With MEAM (force field), we obtain for V₃Co₇ intermetallic (#12) (+0.5% (100) biaxial strain) an average volume per atom of 11.3 Å³/atom.
With DFT (PBEsol), we obtain for CoNi₆Cu₅ intermetallic (#71) an average volume per atom of 10.7 Å³/atom.
Calculations on the calcium copper titanium hydride CaCuTiH₆ (#216) with PET-OMat-S (machine-learned potential) yield an average volume per atom of 11.0 Å³/atom.
With SOGGA, we obtain for Mo₄Mn₅CrFe₂ intermetallic (#12) an average volume per atom of 11.9 Å³/atom.